DFT results

- missing oxygen atom in a low-density amorphous InGaZnO4 network of 5.53 g/cm³, 168-atom sample no. 8: HISS (remark: a learned potential made the glass; not checked against measurements) Ec − E(+2/0), lowest-energy site for each charge state 0.40 eV